Simulation summary

According to CCSD(T)//ωB97X-D3(BJ), the gas-phase dissociative electron attachment e⁻ + Zr(SH)2 → Zr(SH)⁻ (rearranged) + SH (remark: not checked against measurements; a ground state's spin is unsure) has a thermochemical threshold energy at 0 K of 1.19 eV.